Calculated properties

r²SCAN+rVV10 with HSE06 band edges predicts that rhombohedral germanium telluride (11-20)/yttrium fluoride (010) has a ΔEv (GeTe relative to YF3) of 6.13 eV and a ΔEc (GeTe relative to YF3) of -3.48 eV. r²SCAN+rVV10 with HSE06 band edges gives platinum disulfide (0001)/silver aluminum selenide (101) a ΔEv (PtS2 relative to AgAlSe2) of 0.0566 eV and a ΔEc (PtS2 relative to AgAlSe2) of -1.06 eV. r²SCAN+rVV10 with HSE06 band edges gives potassium magnesium fluoride (100)/lithium fluoride (100) a ΔEv (KMgF3 relative to LiF) of -0.0549 eV and a ΔEc (KMgF3 relative to LiF) of -2.11 eV. r²SCAN+rVV10 with HSE06 band edges predicts that I-4 ZnGa2S4(100) on P63mc AlN(11-20) has a ΔEv (ZnGa2S4 relative to AlN) of -1.46 eV and a ΔEc (ZnGa2S4 relative to AlN) of -3.53 eV. r²SCAN+rVV10 with HSE06 band edges gives P-3m1 PtS2(0001) on Pnma TaVO5(010) a ΔEv (PtS2 relative to TaVO5) of 3.35 eV and a ΔEc (PtS2 relative to TaVO5) of 1.05 eV. r²SCAN+rVV10 with HSE06 band edges predicts that SrBi2O4(100)/magnesium fluoride (110) has a ΔEv (SrBi2O4 relative to MgF2) of 4.23 eV and a ΔEc (SrBi2O4 relative to MgF2) of -1.87 eV. r²SCAN+rVV10 with HSE06 band edges gives potassium iodide (100)/rubidium iodide (100) a ΔEv (KI relative to RbI) of 0.221 eV and a ΔEc (KI relative to RbI) of 0.326 eV. r²SCAN+rVV10 with HSE06 band edges gives F-43m GaSb(110) on Pna21 BiInO3(010) a ΔEv (GaSb relative to BiInO3) of 2.63 eV and a ΔEc (GaSb relative to BiInO3) of -0.591 eV. r²SCAN+rVV10 with HSE06 band edges gives strontium pyroniobate (010)/zinc selenide (110) a ΔEv (Sr2Nb2O7 relative to ZnSe) of -2.95 eV and a ΔEc (Sr2Nb2O7 relative to ZnSe) of -1.24 eV. r²SCAN+rVV10 with HSE06 band edges gives cubic germanium telluride (110)/copper indium sulfide (101) a ΔEv (GeTe relative to CuInS2) of 0.753 eV and a ΔEc (GeTe relative to CuInS2) of -0.154 eV. r²SCAN+rVV10 with HSE06 band edges predicts that barium zincate (10-10)/rubidium hexachloroplatinate (111) has a ΔEv (BaZnO2 relative to Rb2PtCl6) of 1.39 eV and a ΔEc (BaZnO2 relative to Rb2PtCl6) of 2.36 eV. r²SCAN+rVV10 with HSE06 band edges gives P63/mmc WS2(0001) on Pmn21 Cu2CdSiSe4(110) a ΔEv (WS2 relative to Cu2CdSiSe4) of 0.00611 eV and a ΔEc (WS2 relative to Cu2CdSiSe4) of -0.0637 eV. r²SCAN+rVV10 with HSE06 band edges predicts that lithium sulfide (110)/strontium pyrotantalate (010), fit 2 has a ΔEv (Li2S relative to Sr2Ta2O7) of 1.91 eV and a ΔEc (Li2S relative to Sr2Ta2O7) of 1.88 eV. r²SCAN+rVV10 with HSE06 band edges gives indium fluoride (01-12)/copper gallium sulfide (101) a ΔEv (InF3 relative to CuGaS2) of -5.45 eV and a ΔEc (InF3 relative to CuGaS2) of -1.19 eV. r²SCAN+rVV10 with HSE06 band edges predicts that P63/mmc BN(0001) on P21/m PbTi3O7(001) has a ΔEv (BN relative to PbTi3O7) of 0.136 eV and a ΔEc (BN relative to PbTi3O7) of 2.37 eV. r²SCAN+rVV10 with HSE06 band edges gives P63/mmc SrAgP(0001) on P63/mmc BN(0001) a ΔEv (SrAgP relative to BN) of 5.22 eV and a ΔEc (SrAgP relative to BN) of 0.651 eV. r²SCAN+rVV10 with HSE06 band edges gives barium peroxide (001)/cubic gallium nitride (110) a ΔEv (BaO2 relative to GaN) of -0.673 eV and a ΔEc (BaO2 relative to GaN) of 0.180 eV. r²SCAN+rVV10 with HSE06 band edges predicts that barium chloride (100)/tin dioxide (100) has a ΔEv (BaCl2 relative to SnO2) of 0.267 eV and a ΔEc (BaCl2 relative to SnO2) of 3.67 eV. r²SCAN+rVV10 with HSE06 band edges gives tin telluride (111)/lead iodide (0001) [4H polytype] a ΔEv (SnTe relative to PbI2) of 2.59 eV and a ΔEc (SnTe relative to PbI2) of 0.642 eV. r²SCAN+rVV10 with HSE06 band edges predicts that P-4m2 InGaSb2(100) [zincblende (110)] on Pnma InSbS3(001) has a ΔEv (InGaSb2 relative to InSbS3) of 2.13 eV and a ΔEc (InGaSb2 relative to InSbS3) of 0.0879 eV. r²SCAN+rVV10 with HSE06 band edges gives potassium azide (101)/indium germanate (110) a ΔEv (KN3 relative to In2Ge2O7) of 1.47 eV and a ΔEc (KN3 relative to In2Ge2O7) of 3.11 eV. r²SCAN+rVV10 with HSE06 band edges gives SrTiN2(001)/zinc telluride (100) a ΔEv (SrTiN2 relative to ZnTe) of -0.342 eV and a ΔEc (SrTiN2 relative to ZnTe) of -0.459 eV. r²SCAN+rVV10 with HSE06 band edges gives InGaN2(010) [wurtzite (10-10)]/holmium oxide (100) (remark: 4f levels left out) a ΔEv (InGaN2 relative to Ho2O3) of 0.935 eV and a ΔEc (InGaN2 relative to Ho2O3) of -3.01 eV. r²SCAN+rVV10 with HSE06 band edges predicts that lead sesquioxide (10-1)/SrBiO3(010) has a ΔEv (Pb2O3 relative to SrBiO3) of -0.920 eV and a ΔEc (Pb2O3 relative to SrBiO3) of -0.0224 eV. r²SCAN+rVV10 with HSE06 band edges predicts that R-3m CsICl2(10-11) on I-42d CuInSe2(101), fit 2 has a ΔEv (CsICl2 relative to CuInSe2) of -0.815 eV and a ΔEc (CsICl2 relative to CuInSe2) of 1.65 eV. r²SCAN+rVV10 with HSE06 band edges gives KSmS2(0001)/gallium arsenide (111)B, fit 2 (remark: 4f levels left out) a ΔEv (KSmS2 relative to GaAs) of -1.32 eV and a ΔEc (KSmS2 relative to GaAs) of 0.462 eV. r²SCAN+rVV10 with HSE06 band edges predicts that zinc metagermanate (0001)/Sb2Te2Se(0001) has a ΔEv (ZnGeO3 relative to Sb2Te2Se) of -1.95 eV and a ΔEc (ZnGeO3 relative to Sb2Te2Se) of 2.31 eV. r²SCAN+rVV10 with HSE06 band edges predicts that indium fluoride (10-14)/calcium pyroniobate (110) has a ΔEv (InF3 relative to Ca2Nb2O7) of -4.11 eV and a ΔEc (InF3 relative to Ca2Nb2O7) of -0.600 eV. r²SCAN+rVV10 with HSE06 band edges gives magnesium metagermanate (110)/indium germanate (010) a ΔEv (MgGeO3 relative to In2Ge2O7) of -0.249 eV and a ΔEc (MgGeO3 relative to In2Ge2O7) of 0.459 eV. r²SCAN+rVV10 with HSE06 band edges gives Cu2MgSiS4(010)/Cu2CdSnTe4(103) a ΔEv (Cu2MgSiS4 relative to Cu2CdSnTe4) of -0.783 eV and a ΔEc (Cu2MgSiS4 relative to Cu2CdSnTe4) of 1.81 eV. Experimentally, the interface of Si with SiO2 (amorphous) has a conduction band offset of 3.2 eV (SiO2's edge is the higher, film, tunnelling barrier from n+ poly-Si gate). Experimentally, the interface of SiO2 with Si has a valence band offset of 4.49 eV (Si's edge is the higher, (100) face, ultrathin oxide, 1000 C dry oxidation, XPS). r²SCAN+rVV10 with HSE06 band edges predicts that silica(100) [P41212]/silicon(111), fit 2 has a ΔEv (SiO2 relative to Si) of -3.68 eV and a ΔEc (SiO2 relative to Si) of 2.76 eV. r²SCAN+rVV10 with HSE06 band edges gives boron suboxide (01-12)/cubic zirconia(110) a ΔEv (B6O relative to ZrO2) of 2.29 eV and a ΔEc (B6O relative to ZrO2) of 0.0949 eV.